Relaxed structures from a DFT study of atomic I adsorbed on Si-terminated tetragonal MoSi2(112) precovered with 6.5 I per nm²

They can include metastable forms and reference structures, such as a clean host or a free molecule. Learned potentials proposed many of the starting structures, and made any amorphous part.

A slab (I9Mo24Si60), relaxed in rev-vdW-DF2 with the first 48 atoms held:
93
Lattice="12.8556 0 0 -3.222 9.6417 0 0 0 25" pbc="T T F"
Si 3.178 3.18 6
Si 9.606 3.18 6
Si -0.039 6.394 6
Si 6.389 6.394 6
Si 3.172 9.608 6
Si 9.6 9.608 6
Si 5.609 2.397 6.673
Si 12.036 2.397 6.673
Si 2.392 5.611 6.673
Si 8.82 5.611 6.673
Si -0.825 8.825 6.673
Si 5.603 8.825 6.673
Mo 1.581 1.583 7.321
Mo 8.009 1.583 7.321
Mo 4.793 4.797 7.321
Mo 11.22 4.797 7.321
Mo 1.576 8.011 7.321
Mo 8.004 8.011 7.321
Si 3.982 0.769 7.968
Si 10.41 0.769 7.968
Si 0.765 3.983 7.968
Si 7.193 3.983 7.968
Si 3.977 7.197 7.968
Si 10.404 7.197 7.968
Si 3.196 3.199 8.641
Si 9.624 3.199 8.641
Si -0.02 6.413 8.641
Si 6.407 6.413 8.641
Si 3.191 9.627 8.641
Si 9.619 9.627 8.641
Mo 5.597 2.385 9.289
Mo 12.024 2.385 9.289
Mo 2.38 5.599 9.289
Mo 8.808 5.599 9.289
Mo -0.836 8.813 9.289
Mo 5.591 8.813 9.289
Si 1.57 1.571 9.937
Si 7.997 1.571 9.937
Si 4.781 4.785 9.937
Si 11.209 4.785 9.937
Si 1.564 7.999 9.937
Si 7.992 7.999 9.937
Si 4 0.787 10.609
Si 10.428 0.787 10.609
Si 0.784 4.001 10.609
Si 7.212 4.001 10.609
Si 3.995 7.215 10.609
Si 10.423 7.215 10.609
Mo -0.034 6.389 11.243
Mo 9.601 9.628 11.237
Mo 3.189 3.175 11.263
Mo 9.639 3.179 11.304
Mo 6.41 6.419 11.251
Mo 3.18 9.626 11.266
Si 5.621 2.385 11.863
Si 11.982 2.44 11.885
Si 2.338 5.61 11.906
Si 8.822 5.619 11.873
Si -0.913 8.831 11.861
Si 5.623 8.827 11.87
Si 1.77 1.522 12.565
Si 1.67 7.962 12.636
Si 8.032 8.043 12.6
Si 8.037 1.571 12.739
Si -1.562 4.832 12.688
Si 4.809 4.804 12.69
Mo 7.188 4.015 13.086
Mo 4.032 7.214 13.107
Mo 4.093 0.819 13.247
Mo 10.399 7.201 13.165
Mo 10.447 0.712 13.268
Mo 0.854 4.021 13.27
Si 3.297 3.158 13.823
Si 9.489 3.518 13.827
Si 6.388 6.356 13.822
Si 3.258 9.555 13.845
Si -0.069 1.594 13.957
Si -0.273 8.205 14.058
Si 5.964 2.308 14.475
Si 2.862 5.468 14.478
Si 8.666 5.795 14.534
Si -0.316 5.944 14.485
Si 5.653 8.699 14.495
Si 9.319 8.993 14.549
I 10.036 2.063 15.799
I 3.436 0.08 15.996
I 0.801 2.943 15.975
I 5.987 2.331 16.989
I 3.163 5.438 16.971
I 8.246 5.428 16.982
I -0.846 6.024 16.96
I 5.332 8.618 16.988
I 9.243 9.106 17.082

A slab (I9Mo24Si60), relaxed in rev-vdW-DF2 with the first 48 atoms held:
93
Lattice="12.8556 0 0 -3.222 9.6417 0 0 0 25" pbc="T T F"
Si 3.178 3.18 6
Si 9.606 3.18 6
Si -0.039 6.394 6
Si 6.389 6.394 6
Si 3.172 9.608 6
Si 9.6 9.608 6
Si 5.609 2.397 6.673
Si 12.036 2.397 6.673
Si 2.392 5.611 6.673
Si 8.82 5.611 6.673
Si -0.825 8.825 6.673
Si 5.603 8.825 6.673
Mo 1.581 1.583 7.321
Mo 8.009 1.583 7.321
Mo 4.793 4.797 7.321
Mo 11.22 4.797 7.321
Mo 1.576 8.011 7.321
Mo 8.004 8.011 7.321
Si 3.982 0.769 7.968
Si 10.41 0.769 7.968
Si 0.765 3.983 7.968
Si 7.193 3.983 7.968
Si 3.977 7.197 7.968
Si 10.404 7.197 7.968
Si 3.196 3.199 8.641
Si 9.624 3.199 8.641
Si -0.02 6.413 8.641
Si 6.407 6.413 8.641
Si 3.191 9.627 8.641
Si 9.619 9.627 8.641
Mo 5.597 2.385 9.289
Mo 12.024 2.385 9.289
Mo 2.38 5.599 9.289
Mo 8.808 5.599 9.289
Mo -0.836 8.813 9.289
Mo 5.591 8.813 9.289
Si 1.57 1.571 9.937
Si 7.997 1.571 9.937
Si 4.781 4.785 9.937
Si 11.209 4.785 9.937
Si 1.564 7.999 9.937
Si 7.992 7.999 9.937
Si 4 0.787 10.609
Si 10.428 0.787 10.609
Si 0.784 4.001 10.609
Si 7.212 4.001 10.609
Si 3.995 7.215 10.609
Si 10.423 7.215 10.609
Mo 6.385 6.415 11.248
Mo 3.214 3.201 11.287
Mo 9.62 3.172 11.276
Mo -0.011 6.41 11.252
Mo 3.2 9.614 11.302
Mo 9.607 9.625 11.263
Si 12.017 2.382 11.869
Si 2.391 5.62 11.872
Si 8.793 5.629 11.882
Si -0.802 8.825 11.856
Si 5.536 8.847 11.884
Si 5.606 2.397 11.999
Si 8.098 1.58 12.606
Si 4.849 4.844 12.625
Si 8.159 7.956 12.568
Si 1.558 1.571 12.732
Si 11.214 4.789 12.694
Si 1.567 8.002 12.698
Mo 0.747 3.996 13.093
Mo -2.379 7.214 13.116
Mo 3.949 0.748 13.153
Mo 10.482 0.802 13.244
Mo 7.283 4.034 13.152
Mo 3.971 7.159 13.289
Si 3.03 3.358 13.762
Si -0.053 6.341 13.829
Si 6.265 0.194 13.861
Si 9.664 3.137 13.859
Si -3.18 9.545 13.854
Si 6.315 7.969 13.961
Si -0.502 2.298 14.466
Si 9.246 5.444 14.466
Si 2.202 5.653 14.511
Si -0.701 8.712 14.473
Si 6.082 5.708 14.57
Si 6.898 2.32 14.799
I 3.996 2.115 15.742
I 3.449 8.333 15.879
I 7.056 9.382 15.968
I 9.631 5.534 16.927
I -0.419 2.287 16.989
I 1.84 5.328 16.989
I 5.711 5.602 17.047
I -0.731 8.636 16.994
I 7.616 2.118 17.189

A slab (I9Mo24Si60), relaxed in rev-vdW-DF2 with the first 48 atoms held:
93
Lattice="12.8556 0 0 -3.222 9.6417 0 0 0 25" pbc="T T F"
Si 3.178 3.18 6
Si 9.606 3.18 6
Si -0.039 6.394 6
Si 6.389 6.394 6
Si 3.172 9.608 6
Si 9.6 9.608 6
Si 5.609 2.397 6.673
Si 12.036 2.397 6.673
Si 2.392 5.611 6.673
Si 8.82 5.611 6.673
Si -0.825 8.825 6.673
Si 5.603 8.825 6.673
Mo 1.581 1.583 7.321
Mo 8.009 1.583 7.321
Mo 4.793 4.797 7.321
Mo 11.22 4.797 7.321
Mo 1.576 8.011 7.321
Mo 8.004 8.011 7.321
Si 3.982 0.769 7.968
Si 10.41 0.769 7.968
Si 0.765 3.983 7.968
Si 7.193 3.983 7.968
Si 3.977 7.197 7.968
Si 10.404 7.197 7.968
Si 3.196 3.199 8.641
Si 9.624 3.199 8.641
Si -0.02 6.413 8.641
Si 6.407 6.413 8.641
Si 3.191 9.627 8.641
Si 9.619 9.627 8.641
Mo 5.597 2.385 9.289
Mo 12.024 2.385 9.289
Mo 2.38 5.599 9.289
Mo 8.808 5.599 9.289
Mo -0.836 8.813 9.289
Mo 5.591 8.813 9.289
Si 1.57 1.571 9.937
Si 7.997 1.571 9.937
Si 4.781 4.785 9.937
Si 11.209 4.785 9.937
Si 1.564 7.999 9.937
Si 7.992 7.999 9.937
Si 4 0.787 10.609
Si 10.428 0.787 10.609
Si 0.784 4.001 10.609
Si 7.212 4.001 10.609
Si 3.995 7.215 10.609
Si 10.423 7.215 10.609
Mo 3.182 3.2 11.241
Mo 9.612 9.636 11.238
Mo 9.612 3.195 11.261
Mo -0.002 6.394 11.336
Mo 6.408 6.387 11.266
Mo 3.188 9.614 11.273
Si 5.563 2.417 11.84
Si 12.048 2.395 11.88
Si 2.322 5.648 11.885
Si 8.844 5.596 11.858
Si 5.584 8.826 11.876
Si -0.855 8.843 11.989
Si 1.598 1.592 12.604
Si 4.987 4.733 12.577
Si 8.051 1.556 12.707
Si -1.59 4.781 12.717
Si 1.643 8.029 12.664
Si 8.014 8.026 12.704
Mo 4.023 0.835 13.138
Mo 10.435 0.786 13.1
Mo 10.373 7.205 13.067
Mo 4.069 7.228 13.217
Mo 0.812 3.901 13.278
Mo 7.3 4.019 13.267
Si 9.713 3.112 13.841
Si 6.501 6.374 13.836
Si 3.127 4.791 13.931
Si 9.632 9.475 13.863
Si -0.214 6.875 13.959
Si 3.199 9.422 13.964
Si 5.957 2.02 14.198
Si -0.671 2.128 14.486
Si 9.224 5.49 14.474
Si 6.015 8.694 14.457
Si 2.856 2.533 14.552
Si 0.203 8.979 15.039
I 0.288 5.18 15.787
I 3.918 6.185 15.922
I 6.733 3.326 16.142
I -1.624 8.771 16.805
I 2.056 9.093 16.843
I 11.752 2.094 16.977
I 9.211 5.59 17.01
I 6.068 8.781 16.981
I 2.848 2.693 17.083

A slab (I9Mo24Si60), relaxed in rev-vdW-DF2 with the first 48 atoms held:
93
Lattice="12.8556 0 0 -3.222 9.6417 0 0 0 25" pbc="T T F"
Si 3.178 3.18 6
Si 9.606 3.18 6
Si -0.039 6.394 6
Si 6.389 6.394 6
Si 3.172 9.608 6
Si 9.6 9.608 6
Si 5.609 2.397 6.673
Si 12.036 2.397 6.673
Si 2.392 5.611 6.673
Si 8.82 5.611 6.673
Si -0.825 8.825 6.673
Si 5.603 8.825 6.673
Mo 1.581 1.583 7.321
Mo 8.009 1.583 7.321
Mo 4.793 4.797 7.321
Mo 11.22 4.797 7.321
Mo 1.576 8.011 7.321
Mo 8.004 8.011 7.321
Si 3.982 0.769 7.968
Si 10.41 0.769 7.968
Si 0.765 3.983 7.968
Si 7.193 3.983 7.968
Si 3.977 7.197 7.968
Si 10.404 7.197 7.968
Si 3.196 3.199 8.641
Si 9.624 3.199 8.641
Si -0.02 6.413 8.641
Si 6.407 6.413 8.641
Si 3.191 9.627 8.641
Si 9.619 9.627 8.641
Mo 5.597 2.385 9.289
Mo 12.024 2.385 9.289
Mo 2.38 5.599 9.289
Mo 8.808 5.599 9.289
Mo -0.836 8.813 9.289
Mo 5.591 8.813 9.289
Si 1.57 1.571 9.937
Si 7.997 1.571 9.937
Si 4.781 4.785 9.937
Si 11.209 4.785 9.937
Si 1.564 7.999 9.937
Si 7.992 7.999 9.937
Si 4 0.787 10.609
Si 10.428 0.787 10.609
Si 0.784 4.001 10.609
Si 7.212 4.001 10.609
Si 3.995 7.215 10.609
Si 10.423 7.215 10.609
Mo -0.034 6.389 11.243
Mo 9.601 9.628 11.237
Mo 3.189 3.175 11.263
Mo 9.639 3.179 11.304
Mo 6.41 6.419 11.251
Mo 3.18 9.626 11.266
Si 5.621 2.385 11.863
Si 11.982 2.44 11.885
Si 2.338 5.61 11.906
Si 8.822 5.619 11.873
Si -0.913 8.831 11.861
Si 5.623 8.827 11.87
Si 1.77 1.522 12.565
Si 1.67 7.962 12.636
Si 8.032 8.043 12.6
Si 8.037 1.571 12.739
Si -1.562 4.832 12.688
Si 4.809 4.804 12.69
Mo 7.188 4.015 13.086
Mo 4.032 7.214 13.107
Mo 4.093 0.819 13.247
Mo 10.399 7.201 13.165
Mo 10.447 0.712 13.268
Mo 0.853 4.021 13.27
Si 3.297 3.158 13.823
Si 9.488 3.518 13.827
Si 6.388 6.356 13.822
Si 3.258 9.555 13.845
Si -0.069 1.594 13.957
Si -0.273 8.205 14.058
Si 5.964 2.309 14.475
Si 2.862 5.468 14.477
Si 8.666 5.795 14.534
Si -0.316 5.944 14.485
Si 5.653 8.699 14.495
Si 9.319 8.993 14.549
I 10.036 2.064 15.799
I 3.436 0.08 15.996
I 0.802 2.943 15.975
I 5.987 2.332 16.989
I 3.163 5.438 16.971
I 8.246 5.428 16.982
I -0.846 6.024 16.96
I 5.332 8.618 16.988
I 9.243 9.106 17.082

A slab (I9Mo24Si60), relaxed in rev-vdW-DF2 with the first 48 atoms held:
93
Lattice="12.8556 0 0 -3.222 9.6417 0 0 0 25" pbc="T T F"
Si 3.178 3.18 6
Si 9.606 3.18 6
Si -0.039 6.394 6
Si 6.389 6.394 6
Si 3.172 9.608 6
Si 9.6 9.608 6
Si 5.609 2.397 6.673
Si 12.036 2.397 6.673
Si 2.392 5.611 6.673
Si 8.82 5.611 6.673
Si -0.825 8.825 6.673
Si 5.603 8.825 6.673
Mo 1.581 1.583 7.321
Mo 8.009 1.583 7.321
Mo 4.793 4.797 7.321
Mo 11.22 4.797 7.321
Mo 1.576 8.011 7.321
Mo 8.004 8.011 7.321
Si 3.982 0.769 7.968
Si 10.41 0.769 7.968
Si 0.765 3.983 7.968
Si 7.193 3.983 7.968
Si 3.977 7.197 7.968
Si 10.404 7.197 7.968
Si 3.196 3.199 8.641
Si 9.624 3.199 8.641
Si -0.02 6.413 8.641
Si 6.407 6.413 8.641
Si 3.191 9.627 8.641
Si 9.619 9.627 8.641
Mo 5.597 2.385 9.289
Mo 12.024 2.385 9.289
Mo 2.38 5.599 9.289
Mo 8.808 5.599 9.289
Mo -0.836 8.813 9.289
Mo 5.591 8.813 9.289
Si 1.57 1.571 9.937
Si 7.997 1.571 9.937
Si 4.781 4.785 9.937
Si 11.209 4.785 9.937
Si 1.564 7.999 9.937
Si 7.992 7.999 9.937
Si 4 0.787 10.609
Si 10.428 0.787 10.609
Si 0.784 4.001 10.609
Si 7.212 4.001 10.609
Si 3.995 7.215 10.609
Si 10.423 7.215 10.609
Mo 9.606 3.2 11.237
Mo 9.605 9.603 11.243
Mo 3.186 3.198 11.266
Mo -0.028 6.389 11.263
Mo 6.422 6.393 11.304
Mo 3.194 9.633 11.251
Si 5.628 2.4 11.87
Si 11.948 2.403 11.861
Si 2.404 5.599 11.863
Si 8.765 5.653 11.885
Si -0.879 8.824 11.907
Si 5.605 8.833 11.873
Si 1.676 1.534 12.636
Si 8.037 1.616 12.6
Si -1.447 4.736 12.565
Si 4.82 4.785 12.739
Si 1.592 8.018 12.69
Si 8.076 8.046 12.688
Mo 4.037 0.786 13.107
Mo 3.972 7.229 13.086
Mo 10.404 0.773 13.165
Mo 0.876 4.033 13.247
Mo 7.231 3.926 13.268
Mo -2.363 7.235 13.27
Si 3.263 3.127 13.845
Si 0.08 6.373 13.823
Si 6.272 6.732 13.827
Si 3.171 9.57 13.822
Si 9.57 4.808 13.957
Si -0.268 1.777 14.058
Si 5.658 2.272 14.495
Si 9.325 2.565 14.549
Si 2.747 5.523 14.475
Si -0.355 8.682 14.478
Si 5.45 9.009 14.534
Si 9.323 9.158 14.485
I 6.819 5.278 15.799
I 0.218 3.296 15.996
I 10.44 6.158 15.975
I 5.337 2.19 16.988
I 2.77 5.545 16.989
I 5.03 8.642 16.982
I -0.053 8.652 16.972
I 8.794 9.24 16.96
I 9.248 2.679 17.082

A slab (I9Mo24Si60), relaxed in rev-vdW-DF2 with the first 48 atoms held:
93
Lattice="12.8556 0 0 -3.222 9.6417 0 0 0 25" pbc="T T F"
Si 3.178 3.18 6
Si 9.606 3.18 6
Si -0.039 6.394 6
Si 6.389 6.394 6
Si 3.172 9.608 6
Si 9.6 9.608 6
Si 5.609 2.397 6.673
Si 12.036 2.397 6.673
Si 2.392 5.611 6.673
Si 8.82 5.611 6.673
Si -0.825 8.825 6.673
Si 5.603 8.825 6.673
Mo 1.581 1.583 7.321
Mo 8.009 1.583 7.321
Mo 4.793 4.797 7.321
Mo 11.22 4.797 7.321
Mo 1.576 8.011 7.321
Mo 8.004 8.011 7.321
Si 3.982 0.769 7.968
Si 10.41 0.769 7.968
Si 0.765 3.983 7.968
Si 7.193 3.983 7.968
Si 3.977 7.197 7.968
Si 10.404 7.197 7.968
Si 3.196 3.199 8.641
Si 9.624 3.199 8.641
Si -0.02 6.413 8.641
Si 6.407 6.413 8.641
Si 3.191 9.627 8.641
Si 9.619 9.627 8.641
Mo 5.597 2.385 9.289
Mo 12.024 2.385 9.289
Mo 2.38 5.599 9.289
Mo 8.808 5.599 9.289
Mo -0.836 8.813 9.289
Mo 5.591 8.813 9.289
Si 1.57 1.571 9.937
Si 7.997 1.571 9.937
Si 4.781 4.785 9.937
Si 11.209 4.785 9.937
Si 1.564 7.999 9.937
Si 7.992 7.999 9.937
Si 4 0.787 10.609
Si 10.428 0.787 10.609
Si 0.784 4.001 10.609
Si 7.212 4.001 10.609
Si 3.995 7.215 10.609
Si 10.423 7.215 10.609
Mo 6.385 6.415 11.248
Mo 3.214 3.201 11.287
Mo 9.62 3.172 11.276
Mo -0.011 6.41 11.252
Mo 3.2 9.614 11.303
Mo 9.607 9.625 11.263
Si 12.017 2.382 11.869
Si 2.39 5.62 11.872
Si 8.793 5.628 11.882
Si -0.802 8.825 11.856
Si 5.536 8.846 11.884
Si 5.606 2.397 11.999
Si 8.098 1.58 12.606
Si 4.849 4.844 12.626
Si 8.159 7.956 12.568
Si 1.558 1.571 12.732
Si 11.214 4.789 12.694
Si 1.567 8.002 12.698
Mo 0.747 3.996 13.093
Mo -2.379 7.214 13.116
Mo 3.949 0.748 13.153
Mo 10.482 0.802 13.244
Mo 7.283 4.034 13.152
Mo 3.971 7.159 13.29
Si 3.03 3.358 13.762
Si -0.053 6.341 13.829
Si 6.265 0.194 13.861
Si 9.664 3.137 13.86
Si -3.18 9.545 13.854
Si 6.315 7.972 13.962
Si -0.502 2.297 14.466
Si 9.246 5.444 14.466
Si 2.203 5.653 14.511
Si -0.702 8.712 14.473
Si 6.082 5.709 14.569
Si 6.897 2.321 14.799
I 3.995 2.115 15.742
I 3.448 8.333 15.879
I 7.053 9.386 15.97
I 9.631 5.533 16.927
I -0.418 2.287 16.989
I 1.84 5.328 16.989
I 5.71 5.604 17.045
I -0.731 8.636 16.994
I 7.613 2.12 17.191

A slab (I9Mo24Si60), relaxed in rev-vdW-DF2 with the first 48 atoms held:
93
Lattice="12.8556 0 0 -3.222 9.6417 0 0 0 25" pbc="T T F"
Si 3.178 3.18 6
Si 9.606 3.18 6
Si -0.039 6.394 6
Si 6.389 6.394 6
Si 3.172 9.608 6
Si 9.6 9.608 6
Si 5.609 2.397 6.673
Si 12.036 2.397 6.673
Si 2.392 5.611 6.673
Si 8.82 5.611 6.673
Si -0.825 8.825 6.673
Si 5.603 8.825 6.673
Mo 1.581 1.583 7.321
Mo 8.009 1.583 7.321
Mo 4.793 4.797 7.321
Mo 11.22 4.797 7.321
Mo 1.576 8.011 7.321
Mo 8.004 8.011 7.321
Si 3.982 0.769 7.968
Si 10.41 0.769 7.968
Si 0.765 3.983 7.968
Si 7.193 3.983 7.968
Si 3.977 7.197 7.968
Si 10.404 7.197 7.968
Si 3.196 3.199 8.641
Si 9.624 3.199 8.641
Si -0.02 6.413 8.641
Si 6.407 6.413 8.641
Si 3.191 9.627 8.641
Si 9.619 9.627 8.641
Mo 5.597 2.385 9.289
Mo 12.024 2.385 9.289
Mo 2.38 5.599 9.289
Mo 8.808 5.599 9.289
Mo -0.836 8.813 9.289
Mo 5.591 8.813 9.289
Si 1.57 1.571 9.937
Si 7.997 1.571 9.937
Si 4.781 4.785 9.937
Si 11.209 4.785 9.937
Si 1.564 7.999 9.937
Si 7.992 7.999 9.937
Si 4 0.787 10.609
Si 10.428 0.787 10.609
Si 0.784 4.001 10.609
Si 7.212 4.001 10.609
Si 3.995 7.215 10.609
Si 10.423 7.215 10.609
Mo 9.596 9.629 11.248
Mo 3.184 3.198 11.264
Mo 9.633 3.185 11.302
Mo -0.024 6.386 11.276
Mo 6.425 6.415 11.287
Mo 3.2 9.624 11.252
Si 5.631 2.397 11.856
Si 11.969 2.418 11.885
Si 2.372 5.596 11.869
Si -0.852 8.843 11.882
Si 5.601 8.834 11.872
Si 8.818 5.611 11.998
Si 1.736 1.529 12.568
Si -1.546 4.794 12.606
Si 8.06 8.057 12.625
Si 8.001 1.573 12.698
Si 4.77 4.786 12.73
Si 1.571 8.003 12.693
Mo 4.054 0.786 13.116
Mo 3.958 7.209 13.093
Mo 0.836 4.017 13.245
Mo 7.162 3.961 13.153
Mo -2.361 7.248 13.152
Mo 10.405 0.73 13.29
Si 6.242 6.568 13.762
Si 3.159 9.556 13.831
Si 3.253 3.12 13.852
Si 9.478 3.408 13.86
Si 0.021 6.351 13.861
Si -0.107 1.543 13.963
Si 5.73 2.284 14.473
Si 2.702 5.516 14.467
Si -0.397 8.656 14.467
Si 5.413 8.866 14.51
Si 9.289 8.922 14.57
Si 10.108 5.536 14.8
I 7.21 5.329 15.743
I 9.881 1.907 15.88
I 0.632 2.955 15.971
I -0.015 8.752 16.928
I 5.7 2.21 16.994
I 2.792 5.501 16.989
I 5.052 8.542 16.989
I 8.92 8.817 17.047
I 10.831 5.336 17.189

A slab (I8Mo24Si60), relaxed in rev-vdW-DF2 with the first 48 atoms held:
92
Lattice="12.8556 0 0 -3.222 9.6417 0 0 0 25" pbc="T T F"
Si 3.178 3.18 6
Si 9.606 3.18 6
Si -0.039 6.394 6
Si 6.389 6.394 6
Si 3.172 9.608 6
Si 9.6 9.608 6
Si 5.609 2.397 6.673
Si 12.036 2.397 6.673
Si 2.392 5.611 6.673
Si 8.82 5.611 6.673
Si -0.825 8.825 6.673
Si 5.603 8.825 6.673
Mo 1.581 1.583 7.321
Mo 8.009 1.583 7.321
Mo 4.793 4.797 7.321
Mo 11.22 4.797 7.321
Mo 1.576 8.011 7.321
Mo 8.004 8.011 7.321
Si 3.982 0.769 7.968
Si 10.41 0.769 7.968
Si 0.765 3.983 7.968
Si 7.193 3.983 7.968
Si 3.977 7.197 7.968
Si 10.404 7.197 7.968
Si 3.196 3.199 8.641
Si 9.624 3.199 8.641
Si -0.02 6.413 8.641
Si 6.407 6.413 8.641
Si 3.191 9.627 8.641
Si 9.619 9.627 8.641
Mo 5.597 2.385 9.289
Mo 12.024 2.385 9.289
Mo 2.38 5.599 9.289
Mo 8.808 5.599 9.289
Mo -0.836 8.813 9.289
Mo 5.591 8.813 9.289
Si 1.57 1.571 9.937
Si 7.997 1.571 9.937
Si 4.781 4.785 9.937
Si 11.209 4.785 9.937
Si 1.564 7.999 9.937
Si 7.992 7.999 9.937
Si 4 0.787 10.609
Si 10.428 0.787 10.609
Si 0.784 4.001 10.609
Si 7.212 4.001 10.609
Si 3.995 7.215 10.609
Si 10.423 7.215 10.609
Mo 6.393 6.411 11.249
Mo 3.21 3.199 11.29
Mo 9.617 3.187 11.256
Mo -0.014 6.41 11.252
Mo 3.198 9.616 11.294
Mo 9.614 9.622 11.253
Si 12.029 2.387 11.858
Si 2.394 5.619 11.873
Si 8.799 5.63 11.869
Si -0.808 8.829 11.858
Si 5.545 8.818 11.898
Si 5.603 2.404 12.003
Si 8.092 1.582 12.575
Si 8.114 7.973 12.577
Si 11.2 4.787 12.703
Si 4.863 4.85 12.665
Si 1.568 8.003 12.722
Si 1.532 1.558 12.772
Mo 10.464 0.78 13.147
Mo 0.735 3.992 13.11
Mo 7.297 4.054 13.148
Mo -2.398 7.217 13.111
Mo 3.949 0.748 13.16
Mo 3.976 7.163 13.256
Si 3.024 3.365 13.762
Si -0.076 6.353 13.829
Si 6.265 0.202 13.851
Si 9.66 3.119 13.852
Si 9.606 9.543 13.854
Si 6.245 8.306 14.162
Si 9.175 5.489 14.45
Si -0.671 2.33 14.479
Si 2.188 5.69 14.503
Si 6.199 5.939 14.453
Si -0.763 8.755 14.47
Si 6.957 2.327 14.8
I 4.04 2.146 15.733
I 3.727 8.345 15.865
I 9.713 5.516 16.884
I 5.809 5.624 16.949
I -0.663 1.998 16.965
I 1.818 5.336 16.971
I -0.704 8.663 16.986
I 7.879 2.038 17.106
